- La4 N2 S3 (space group C2/c), -3% [010] uniaxial strain: DD-PBE0 calculated smallest direct gap 2.847 eV
- O6 V2 Zn1 (space group Amm2): PBEsol formation energy -2.11 eV/atom
- Pd6In3Hf2Ga (space group Cmmm): HSE06 calculated band gap 0.00 eV
- InGa2Sn (space group P4/mmm): r2SCAN volume 22.6 Å³/atom